Calculated properties

## reaction GeCl4(g) → GeCl3(g) + Cl(g)
PBE0-D3(BJ)//ωB97X-D3(BJ) results
remark: not checked against measurements
bond cleavage energy at 0 K: 3.71 eV

## a-InGaZnO (In:Ga:Zn = 3:1:1), O atom (bonded to 1 In and 2 Ga; 3.67 Å from the defect) at interstitial H (charge -1; as a hydroxyl; nearest metals Ga at 2.4 Å, Zn at 2.7 Å, Ga at 2.8 Å, Zn at 2.8 Å and Zn at 3.0 Å)
r2SCAN results
remark: such values missed their lab check; a learned potential made the glass; it may ionize in a larger cell; metals trap two of the electrons, and in HSE06 such forms are almost never as stable as charge +1; includes a lasting rearrangement of the glass
electric quadrupole coupling constant C_Q of the O-17 nucleus: 5.16 MHz
asymmetry ηQ of the quadrupole coupling tensor: 0.21

## 4H-SiC, O_C–H_i pair, 4H host, defect of charge +1 at the C site having 4 Si atoms between 1.88 and 1.90 Å away
r2SCAN results
remark: such values missed their lab check
C 1s BE shift vs. defect-free bulk in the initial-state approximation (single atom 3.2 Å from the defect centre, higher-valued of 2 environments at this distance): 0.66 eV
C 1s XPS binding energy shift from the pristine host (initial-state approximation, one atom 3.4 Å away from the defect center): 0.27 eV
C 1s XPS binding energy shift from the pristine host (initial-state approximation, one atom 3.5 Å away from the defect center): 0.33 eV

## gas-phase reaction SiCl3(CH2CH2CH3) + Si(NH2)(OSiH3)3 → SiCl2(NH2)(CH2CH2CH3) + SiCl(OSiH3)3, second reactant: a molecular model of an amino group on oxide; surface modeled: silicon oxynitride
transition-state theory with Eckart tunneling on PBE0-D3(BJ)//ωB97X-D3(BJ) results
remark: not checked against measurements; another path may be far faster
log10 of the high-pressure-limit rate constant (cm³ molecule⁻¹ s⁻¹) at 100 °C: -25.1
log10 of the high-pressure-limit rate constant (cm³ molecule⁻¹ s⁻¹) at 200 °C: -23.8
log10 of the high-pressure-limit rate constant (cm³ molecule⁻¹ s⁻¹) at 300 °C: -22.8
log10 of the high-pressure-limit rate constant (cm³ molecule⁻¹ s⁻¹) at 400 °C: -22.2

## the reaction RuO(OH)* → RuO* + OH* on Ru(0001)
rev-vdW-DF2 results
breaking Ru-O bond distance at the TS: 2.83 Å
absolute value of the transition-state imaginary frequency, frozen slab: 100 1/cm
transition-state net Bader charge of the adsorbate: -0.83 e
zero-point vibrational energy correction to the forward reaction barrier: -0.03 eV

## short-circuited TiN(111)/Pca2_1-Hf0.5Zr0.5O2(001)/TiN(111) heterostructure with each electrode terminated by its Ti plane, thickness 8 cation planes, ordered alloy, NaCl-type TiN strained to the film, abrupt single-domain model, cubic fluorite as the polarization reference, top interface with 1/2 additional O per outermost cation, polarization down (away from the top)
LDA on r2SCAN+rVV10 geometries results
remark: not checked against measurements; the film became distorted at an interface; the reference film became distorted at an interface
Φn(top interface) − Φn(stoichiometric top interface): -0.13 eV

## δ-ZnCl2(100) surface, reaction Zn(NMe3)2* + 2 Cl* → Zn vacancy + ZnCl2(NMe3)2(g) at a top Zn atom (originally bonded to 4 Cl), cell area 1.82 nm²
HSE06-D3(BJ)//r2SCAN+rVV10 results
remark: not checked against measurements; a state may be metastable; includes a rearrangement of the surface
etch product desorption energy: 1.64 eV

## (0001)-oriented α-Al2O3 with its surface hydroxylated to 15.3 bridging OH per nm², Ga atom (bonded to 3 F, and to O of the surface) of intact adsorbed GaF3, adsorbate coverage of 0.73 per nm²
PBEsol ΔSCF on r2SCAN+rVV10 geometries results
remark: its lab check passed, but had no case like this; its calibration, in a metal, may not carry over
Ga 2p3/2 binding energy (referenced to the vacuum level of the adsorbate-free surface, calibrated to one measured line): 1122.87 eV